Calculations on Au(100)|NiO|MgO at −0.4% strain with PBE+U yield a work function Φ of 3.39 eV, an ordering energy ΔE of 64.2 meV, a film stress of 0.0972 N/m and a W_sep of 0.334 J m⁻².
With r²SCAN, we obtain for Ag(100)|NiO|NiO at −0.4% strain a work function Φ of 3.72 eV, an ordering energy ΔE of 94.7 meV, a film stress of 4.12 N/m and a W_sep of 0.950 J m⁻².